Simulation summary

At the rev-vdW-DF2 level, the reaction Si2H6* → SiH3SiH2* + H* on Ni/Si-terminated NiSi(111) precovered with 6.9 Cl per nm² (1.16 nm² cell) (remark: this method missed its lab check on clean surfaces' barriers; the layer rearranges into a higher form than its reference, and a lower one may exist; the surface itself rearranges) shows a reverse activation barrier from the separately adsorbed products of 0.48 eV.
According to optB88-vdW//rev-vdW-DF2, the reaction Al(CH3)* → Al* + CH3* on Al/Rh-terminated RhAl(110) precovered with 5.9 Al(CH3) per nm² (1.01 nm² cell) (remark: the same calculation in rev-vdW-DF2 missed its lab check on clean surfaces' barriers; the layer rearranges into a higher form than its reference, and a lower one may exist; the barrier may be too high, as the path starts above the reactants' lowest state; the saddle has no imaginary mode on a rigid slab) has a reverse activation barrier from the separately adsorbed products of 0.16 eV.
According to rev-vdW-DF2, the reaction SiH4* → SiH3* + H* on Si-terminated CoSi2(111) precovered with 6.3 CH2CHCH2 per nm² (supercell area of 1.12 nm²) (remark: this method missed its lab check on clean surfaces' barriers; the surface itself rearranges; the layer rearranges into a higher form than its reference, and a lower one may exist; the barrier may be too high, as the path starts above the reactants' lowest state; the search may have missed a lower arrangement of the layer; the barrier may be too low, as DFT didn't follow the whole path) has a reverse activation barrier from the separately adsorbed products of 1.93 eV.
At the rev-vdW-DF2 level, the reaction SiCl* → Cl* + Si* on Si-terminated tetragonal WSi2(112) precovered with 14.5 Si per nm² (supercell area of 1.24 nm²) (remark: this method missed its lab check on clean surfaces' barriers; the surface itself rearranges; the search may have missed a lower arrangement of the layer) shows a reverse activation barrier from the separately adsorbed products of 1.05 eV and an energy of the transition state less that on the clean surface, both relative to the gas of 0.14 eV.
At the rev-vdW-DF2 level, SiHCl3* dissociation to SiHCl2* + Cl* on the Co/Si termination of CoSi(100), Cl-precovered at 8.5 nm⁻² (supercell area of 1.17 nm²) (remark: this method missed its lab check on clean surfaces' barriers; the surface itself rearranges; the layer rearranges into a higher form than its reference, and a lower one may exist; the saddle has no imaginary mode on a rigid slab) shows a reverse activation barrier from the separately adsorbed products of 0.58 eV.
According to rev-vdW-DF2, the SiH4* → SiH3* + H* elementary reaction on Si-terminated PtSi ((011) facet, axes b < a < c) with an Si precoverage of 15.8 per nm² (supercell area of 1.58 nm²) (remark: this method missed its lab check on clean surfaces' barriers; the surface itself rearranges; the layer rearranges into a lower form than its reference; an adsorbed state may be short-lived; the search may have missed a lower arrangement of the layer) has a reverse activation barrier from the separately adsorbed products of 1.81 eV.
According to rev-vdW-DF2, the reaction HCl* → Cl* + H* on Ru/Si-terminated CsCl-type RuSi(110) precovered with 3.1 Cl per nm² (supercell area of 0.97 nm²) (remark: this method missed its lab check on clean surfaces' barriers) has a reverse activation barrier from the separately adsorbed products of 0.99 eV and an energy of the transition state less that on the clean surface, both relative to the gas of 0.00 eV.
At the optB88-vdW//rev-vdW-DF2 level, SiH3Cl(a) → SiH3(a) + Cl(a) on Si-terminated TaSi2(10-12) predosed to a coverage of 6.5 I atoms/nm² (supercell area of 1.53 nm²) (remark: the same calculation in rev-vdW-DF2 missed its lab check on clean surfaces' barriers; the surface itself rearranges; the layer rearranges into a higher form than its reference, and a lower one may exist; an adsorbed state may be short-lived; the barrier may be far too high, as the path may not begin at the reactant's lowest pose; the search may have missed a lower arrangement of the layer) shows a reverse activation barrier from the separately adsorbed products of 0.61 eV.
According to optB88-vdW//rev-vdW-DF2, the reaction Ni(CH2CHCH)* → Ni* + CH2CHCH* on Ni-terminated δ-Ni2Si(100) (axes b < a < c) precovered with 8.6 SiCl per nm² (supercell area of 1.05 nm²) (remark: the same calculation in rev-vdW-DF2 missed its lab check on clean surfaces' barriers; the layer rearranges into a lower form than its reference; the surface itself rearranges; the layer rearranges into a higher form than its reference, and a lower one may exist; the layer has a lower arrangement that the search missed; the barrier may be far too high, as the path may not begin at the reactant's lowest pose; the saddle has no imaginary mode on a rigid slab) has a reverse activation barrier from the separately adsorbed products of 0.70 eV.
At the optB88-vdW//rev-vdW-DF2 level, N2O* → NO* + N* on Mo(110) precovered with 2.9 (CH3)3CN/nm² (supercell area of 1.75 nm²) (remark: the same calculation in rev-vdW-DF2 missed its lab check on clean surfaces' barriers) shows a reverse activation barrier from the separately adsorbed products of 2.66 eV and an energy of the transition state relative to the gas-phase reactant of -2.41 eV.
According to RPBE//rev-vdW-DF2, SiH2I2(ads) → SiH2I(ads) + I(ads) on TiSi2(111) (C54 phase, Si termination, Si precoverage 8.8 nm⁻²) (supercell area of 1.36 nm²) has a reverse activation barrier from the separately adsorbed products of 1.23 eV and an energy of the transition state relative to the gas-phase reactant of 0.84 eV.
At the rev-vdW-DF2 level, the reaction H2O* → OH* + H* on Ir(211) precovered with 1.6 acac per nm² (1.82 nm² cell, acac: acetylacetonate) (remark: this method missed its lab check on clean surfaces' barriers; the layer has a lower arrangement that the search missed; counts from the reactant's rearranged layer; the top may be too high, as its layer is in a higher form than the reactant's; the search may have missed a lower arrangement of the layer) shows a reverse activation barrier from the separately adsorbed products of 1.29 eV.